Simulation summary

Formula & Space group & System & Theory & Result & experimental value \\
\hline
stannite copper cadmium germanium selenide & - & - & DFT-HSE06 & computed smallest valence-to-conduction band separation at the same k-point 0.88 eV; computed band gap with SOC 0.81 eV & band gap 1.29 eV (α, stannite type), band gap 1.2 eV (α, stannite type) \\
rock-salt scandium arsenide(100) surface & Fm-3m, no. 225 & - & DFT-r2SCAN & vacuum work function 4.34 eV & - \\
orthorhombic trinickel boride (Ni3B) & Pnma, no. 62 & (111) facet, spin-paired calculation & DFT (LDA) & specific surface energy 2.92 J m-2 & - \\
orthorhombic Ti2Ge3Si & C2221, no. 20 & He interstitial (He_i) & DFT-r2SCAN & E_bind (single He interstitial) -3.47 eV; excess volume of the cell with one added He atom over the pristine cell 11.8 Å³; change in total cell magnetisation on addition of one helium atom 0.00 μB & - \\
monoclinic SnZrO4(111) surface & P2/c, no. 13 & - & r²SCAN+rVV10 & ionization potential (IP) 7.22 eV & - \\
triclinic V8PdMg7O16 & P-1, no. 2 & - & DFT-HSE06 & V/N 9.8 Å3/atom & - \\
Y3Pd2Ge3 & Cmcm & - & DFT-r2SCAN & crystal density 7.08 g/cm^3; energy above the convex hull of competing phases 2 meV atom⁻¹; cohesive energy of the solid 5.06 eV atom⁻¹; N(E_F) 0.27 per eV per atom & - \\
Ba3ZrTi2O9 & P63/mmc & - & DFT-r2SCAN & crystal density 5.88 g/cm^3; energy above the convex hull of competing phases 5 meV atom⁻¹; cohesive energy of the solid 6.58 eV atom⁻¹ & - \\